Simulation summary

Calculations on XeF2 on clean Ta(110) (coverage 0.81 per nm², reacted: split into Xe (unbound) and 2 × F (on Ta), 2 Xe-F bonds opened) with r2SCAN+rVV10 yield a total Bader charge of the atoms originally in the adsorbate of -1.59 e and an adsorption-induced work function change of -0.40 eV.